Computed values

Q: What does r²SCAN give for a gold dopant on a nickel site (Au_Ni) in NiCO3 in #167 (on 1 of 8 sublattice sites)?
A: The total magnetic moment per cell is 1 Bohr magnetons and the highest spin magnetic moment among all atomic sites is 1.690 Bohr magnetons.

Task: estimate the PBE result for a neutral magnesium-site vacancy (V_Mg) (site 1 of 2) in ordered Mg0.75Zn0.25O in #166 (calculated in a cell of 32 atoms).
Answer: total magnetic moment per cell 2.001 Bohr magnetons and highest spin magnetic moment among all atomic sites 0.246 Bohr magnetons

Task: estimate the revPBE+D3(BJ) result for a neutral Cu interstitial in KO4I in I41/a (24-atom cell).
Answer: total magnetic moment per cell 1 Bohr magnetons and highest spin magnetic moment among all atomic sites 0.416 Bohr magnetons

Task: estimate the PBE result for a neutral yttrium-site vacancy (V_Y) in M'-type YTaO4 (calculated in a cell of 24 atoms).
Answer: total magnetic moment per cell 3 Bohr magnetons and highest spin magnetic moment among all atomic sites 0.441 Bohr magnetons